Calculated properties

a single Cu adatom on two layers of pseudomorphic Rh on Cu(111); RPBE (remark: not checked against measurements; the adatom is partly embedded, or the surface buckles under it; probably depends on the cell's size; the added element's arrangement is assumed); lowest hopping diffusion barrier: 0.074 eV